DFT results

BiSb2Te3 (P-3m1)
functional: DFT-r2SCAN
volume: 34.6 Å³ per atom

B-site ordered inverse spinel Fe2NiO4 (P4122, #91)
functional: r2SCAN+U+rVV10
volume: 10.3 Å³ per atom